At the r2SCAN+rVV10 level, BaCa2SbP (P4mm) (at 600 K) shows a lattice thermal conductivity of 1.2 W/(m K), an isotopically pure lattice thermal conductivity of 1.2 W/(m K), a lattice thermal conductivity in 100 nm grains of 0.99 W/(m K), a lattice thermal diffusivity of 1.2 mm²/s, an isochoric heat capacity of 1.08 MJ/(m³ K) and a heat capacity weighted anharmonic linewidth percent of frequency of 5.1.

At the r²SCAN level, ordered Ga0.2Al0.8P (Imm2) shows a band edge's slope at 300 K (valence edge at a fixed lattice) of 0.20 meV/K, a band edge's zero point shift (valence edge at a fixed lattice) of 53 meV and a band edge's shift at 300 K (valence edge at a fixed lattice) of 92 meV.